Computed values

Calculations on the etch step *Hf + *OH + HF(g) → *Hf-F + H2O(g) (HF turning OH into H2O) on a-HfO2 surface, OH coverage 6.7 nm⁻² (1.19 nm² cell) with r2SCAN+rVV10 (remark: one patch of a glass that a learned potential made) yield a zero-point correction to the adsorption energy before reaction of 0.05 eV.